Simulation summary

According to ωB97M-V//ωB97X-D3(BJ), gaseous GeH2Br2 (name: dibromogermane) has a Br 4p contribution to the orbital from which the electron is removed in vertical ionisation of 99 % and a root-mean-square orbital radius r<sub>rms</sub> of the electron removed by vertical ionization of 2.2 Å.
According to HSE06 at r²SCAN's lattice, interstitial C (C<sub>i</sub>) in monoclinic gallium(III) oxide (charge 0, at a 3-fold site of O, C1 symmetry, local vibrational mode: the highest of 2, mainly a stretch of O-C) (remark: its lab check passed, but had no case like this) has a harmonic vibrational frequency of 1611 cm⁻¹.
According to r²SCAN, an O atom (bonded to 1 In and 3 Zn; 2.75 Å from the defect) at an O vacancy holding two H (charge +2; as one H on metal and a hydroxyl; the missing O was bonded to 1 In, 1 Ga and 1 Zn; nearest metals Zn at 1.9 Å, In at 2.1 Å, Ga at 2.7 Å, Zn at 3.4 Å and Zn at 3.4 Å) in low-density a-InGaZnO<sub>4</sub> (ρ = 5.53 g/cm³) (remark: not checked against measurements; a learned potential made the glass; without the cell's charged background, about 0.2 eV higher per unit of positive charge; with the core hole its sign may differ) has an O 1s XPS binding energy shift (initial-state approximation) referenced to the mean of all O sites in the defect-free film of 0.03 eV and an initial-state O 1s core-level binding energy shift relative to the same atom in the defect-free structure of 0.07 eV.
At the r²SCAN+rVV10 level, Sc-doped layered hexagonal AlN (33.3% of cation sites, layers held flat) (clamped to the wurtzite phase's (0001) plane at -2% biaxial strain, one quasi-random Al32Sc16N48 cell) shows a volume per cation of 20.28 Å^3, a c/a of 1.434 and a mean in-plane stress (tensile positive) of -39.8 GPa.
According to PBEsol + defect scattering theory, a Zr-on-Si substitution (Zr<sub>Si</sub>) in MoSi<sub>2</sub> (molybdenum disilicide) (I4/mmm) (remark: not checked against measurements; only the initial slope, as a whole at.% may add far less) has a Δρ<sub>0</sub>,avg/c in the dilute limit of 20.3 μΩ cm per at.%.
At the BEEF-vdW on rescaled rev-vdW-DF2 geometries level, substitutional Al at the Ti site 1.1 Å below the Si/Ti-terminated Ti<sub>5</sub>Si<sub>3</sub>(0001) surface (remark: the same calculation in rev-vdW-DF2 missed its lab check on pure metals) shows a substitution energy of Al for Ti relative to bulk Al and bulk Ti of 1.06 eV.
At the r²SCAN-D4//ωB97X-D3(BJ) level, gaseous NiBr2 (name: nickel dibromide) (remark: not checked against measurements) shows a vertical IE of 10.13 eV and an adiabatic electron affinity (EA_a) of 2.69 eV.
According to optB88-vdW//rev-vdW-DF2, the surface reaction CH<sub>2</sub>CC_ads → CHCC_ads + H_ads on NiSi(111), Ni/Si termination (remark: the same calculation in rev-vdW-DF2 missed its lab check) has an activation energy (E<sub>a</sub>) relative to the adsorbed reactant state of 0.89 eV.
According to r²SCAN, wurtzite AlN containing 8.33 at.% lanthanum relative to total cations ((0001) film at -2% biaxial strain, one quasi-random Al44La4N48 cell, single domain) (remark: the same calculation in r2SCAN+rVV10 missed its lab check) has a d<sub>33</sub>,f along the film normal of 2.96 pm/V.
At the r²SCAN+rVV10//rev-vdW-DF2 level, the reaction Ni(tmeda)(C2H5)Cl* + H* → Ni(tmeda)Cl* + C2H6* on Al/Ni-terminated NiAl(110) (tmeda: tetramethylethylenediamine) (remark: the same calculation in rev-vdW-DF2 missed its lab check; further bonds break past the saddle) shows an activation energy relative to the separately adsorbed reactants of 0.74 eV.
At the GGA-PBEsol level, wurtzite Al<sub>0.67</sub>Sc<sub>0.33</sub>N containing 8.33 at.% lanthanum relative to total cations ((0001) film at +3% biaxial strain, one quasi-random Al28Sc16La4N48 cell) (remark: the same calculation in r2SCAN+rVV10 missed its lab check) shows an electromechanical coupling coefficient k_t² of 31.5 %.
At the LAK on r²SCAN geometries level, a Ga atom (bonded to 5 O; 3.56 Å from the defect) at interstitial H (charge -1; as H on metal; nearest metals Zn at 1.8 Å, In at 1.9 Å, Zn at 2.8 Å, Ga at 3.0 Å and Zn at 3.2 Å) in a-InGaZnO (In:Ga:Zn = 1:2:1) (remark: such values missed their lab check; a learned potential made the glass; usually not the lowest form at this charge; includes a lasting rearrangement of the glass) shows a ⁷¹Ga quadrupole coupling C_Q (eQV_zz/h) of 13.7 MHz.
According to TASK, O interstitial near the amorphous HfO<sub>2</sub>/amorphous In<sub>3</sub>GaZn<sub>2</sub>O<sub>8</sub> interface (1.8 Å into the amorphous In3GaZn2O8 from interface 1, bonded to 1 Hf + 1 O at charge +2, bonded to 1 Hf + 2 Zn at charge -2) (remark: one site in one model; a metastable level in HSE06; the glass itself may hold the carrier; its depth differs with its charge; the same calculation in HSE06 missed its lab check) has an ε(0/-1) − E<sub>VBM</sub>, a-In<sub>3</sub>GaZn<sub>2</sub>O<sub>8</sub> of 0.55 eV and an ε(-1/-2) − E<sub>VBM</sub>, a-In<sub>3</sub>GaZn<sub>2</sub>O<sub>8</sub> of 0.30 eV.
At the optB88-vdW//rev-vdW-DF2 level, the reaction Mo(PhMe)2(g) + 6 CH3CH(CH3)OH(g) → Mo(s) + 6 CH3C(CH3)O(g) + 14/3 CH3CHCH2(g) (remark: this method missed its lab check, putting depositions too far uphill) shows a ΔE<sub>elec</sub> of reaction of 2.17 eV, a Gibbs reaction energy at 200 °C, all gases at 1 bar each of -2.31 eV, a Gibbs reaction energy at 300 °C, all gases at 1 bar each of -3.13 eV and a Gibbs reaction energy at 400 °C, all gases at 1 bar each of -3.95 eV.
According to ωB97M-V//PBE0-D3(BJ), the gas-phase reaction Li(dmae) → Li + dmae (dmae: 2-dimethylaminoethoxo) (remark: not checked against measurements) has a bond dissociation energy at 298 K (as an enthalpy) of 416.4 kJ mol⁻¹, a ΔG<sub>rxn</sub> at 298 K and 1 bar of 376 kJ mol⁻¹, a ΔG<sub>rxn</sub> at 500 K and 1 bar of 349 kJ mol⁻¹ and a ΔG<sub>rxn</sub> at 700 K and 1 bar of 321 kJ mol⁻¹.
At the HSE06 on r²SCAN geometries level, an O atom (bonded to 3 In and 1 Zn; 2.53 Å from the defect) at an O vacancy holding two H (charge 0; as two H on metals; the missing O was bonded to 3 In and 1 Zn; nearest metals In at 2.0 Å, In at 2.5 Å, Zn at 2.5 Å, In at 2.7 Å and In at 2.8 Å) in a-InGaZnO (In:Ga:Zn = 5:1:3) (remark: such values missed their lab check; a learned potential made the glass; includes a lasting rearrangement of the glass) shows a ¹⁷O quadrupole coupling constant (C_Q) of 2.90 MHz.